Calculated properties

O vacancy with 2 of its neighboring O swapped for 2 N, near the a-Al2O3/a-InGaZnO4 interface, 5.1 Å into the amorphous Al2O3 from interface 1 / HSE06 hybrid DFT (remark: one site in one model; the glass itself may hold the carrier; includes a wider rearrangement of the stack; this method missed its lab check) / (+4/+3) charge transition level above the VBM of amorphous InGaZnO4 0.48 eV / (+3/+2) charge transition level above the VBM of amorphous InGaZnO4 1.88 eV
oxygen interstitial close to the amorphous HfO2/amorphous InGaZnO4 interface, 3.9 Å into the amorphous HfO2 from interface 1, bonded to 3 Hf + 1 O at charge +2, bonded to 3 Hf at charge -2 / r2SCAN meta-GGA (remark: one site in one model; a metastable level in HSE06; the glass itself may hold the carrier; includes a wider rearrangement of the stack; the defect moves or rebonds away from this site; not converged with the cell's size; its depth differs with its charge; the same calculation in HSE06 missed its lab check) / (0/-2) charge transition level above the VBM of amorphous InGaZnO4 1.11 eV / (-1/-2) charge transition level above the VBM of amorphous InGaZnO4 0.48 eV
missing O atom near the interface of amorphous SiO2 with amorphous InGaZnO4, atomistic model 2, 0.4 Å into the amorphous SiO2 from interface 1, at a site bonded to 2 In + 1 Si / TASK (remark: one site in one model; a metastable level in HSE06; includes a wider rearrangement of the stack; the same calculation in HSE06 missed its lab check) / (+2/+1) charge transition level above the VBM of amorphous InGaZnO4 1.00 eV / (+1/0) charge transition level above the VBM of amorphous InGaZnO4 0.63 eV